Crystal & Symmetry & System & Functional & Remark & Isotropic hyperfine coupling constant of ⁶⁷Zn [MHz] & Axial hyperfine parameter b(⁶⁷Zn) (where A∥ = a + 2b) [MHz] \\
\hline
wurtzite ZnO & P63mc & vacancy of O next to a vacancy of Zn, charge +1, spin 1/2, about C1 symmetry, nucleus: Zn with 4 O at 1.93 to 2.00 Å, 2.0 Å from the atom with the most spin, the higher in isotropic coupling's size of 2 such & HSE & the isotropic part lacks core polarization & -18.8 & 2.37 \\